First-principles data

* threefold vacancy beside Ti and Al in HfO2 at Δμ(O) = −1.6 eV: VASP (HSE06 single points, Freysoldt) (remark: Fermi level 2 eV below the conduction edge) formation energy 3.43 eV